Computed values

Sc2O3 (R-3c, rhombohedral); DFT-HSE06; calculated least direct gap 6.18 eV; vs experiment: Sc2O3 (cubic, Ia-3): band gap 6.0 eV
O3-NaScO2 (R-3m); DFT-HSE06; calculated least direct gap 6.54 eV
KTlO2 (R-3m, rhombohedral); DFT-HSE06; calculated least direct gap 2.20 eV
elpasolite Cs2KAlF6; DFT-HSE06; calculated least direct gap 9.20 eV
K2TiO3 (Cmcm); DFT-HSE06; calculated least direct gap 5.28 eV; density 3.02 g/cm³; energy above competing phases -33 meV/atom; vs experiment: density 3.1 g/cm³
reidite (ZrSiO4) (I4_1/a, tetragonal); DFT-HSE06; calculated least direct gap 6.08 eV
Ca2SbI (R-3m, rhombohedral); DFT-HSE06; calculated least direct gap 2.17 eV
CaWO4 (I41/a); DFT-HSE06; calculated least direct gap 5.70 eV
LaAgCdP2 (P3m1, trigonal); DFT-HSE06; calculated least direct gap 1.51 eV
elpasolite K2LiAlF6; DFT-HSE06; calculated least direct gap 10.22 eV
RbPbBr3 (Cmcm); DFT-HSE06; calculated least direct gap 3.65 eV
NaSbSe2 (R-3m); DFT-HSE06; calculated least direct gap 1.38 eV; vs experiment: NaSbSe2 (Fm-3m): band gap 1.3 eV (298 K, approximate)
RbScO2 (P63/mmc); DFT-HSE06; calculated least direct gap 5.56 eV
YCuZnP2 (P3m1, trigonal); DFT-HSE06; calculated least direct gap 1.39 eV
Cs2AgAlF6 (Fm-3m, cubic); DFT-HSE06; calculated least direct gap 5.70 eV
K4BeP2 (R-3m); DFT-HSE06; calculated least direct gap 1.93 eV